{"formula": "Al₂Ga₂Ba₂Se₅S₃", "sg": "P1", "xc": "r2SCAN", "average ε_∞": 4.775, "long-wavelength index of refraction (isotropic average)": 2.185}
{"formula": "K2MgSnS4", "sg": "I-42m", "xc": "HSE06", "theoretical minimum direct band gap [eV]": 3.622, "harmonic average of the effective mass of holes over crystal directions [mₑ]": 1.004}